Simulation summary

## tetragonal TiTaNi$_4$ (space group P4/mmm)
r2SCAN meta-GGA results
unscreened plasma energy of free electrons: 4.00 eV
least unscreened plasma energy over polarisations: 2.80 eV
lowest plasmon: 13.86 eV
sunlight absorbed by an opaque piece: 47 %
daylight through a 10 nm film: 16 %
width of hyperbolic range: 0.00 eV